DFT results

Formula & Space group & System & Functional & Remark & Result \\
\hline
MgZn3SeTe3 & R3m & As substituting for Se, 1 in 4 & MGGAC & doubtful: the moment doesn't fit the electron count, so bands are partly filled on this k-mesh & computed width of the largest electronic gap close to E$_{F}$ 2.825 eV; computed E$_{LUMO}$ − E$_{HOMO}$ 0.000 eV \\
Co-Ni compound Co$_{7}$Ni & Fm-3m, cubic & - & r2SCAN & doubtful: it includes the strain energy of another functional's geometry & alloy formation energy referenced to the Fm-3m phases of nickel and cobalt 2.038 meV/atom \\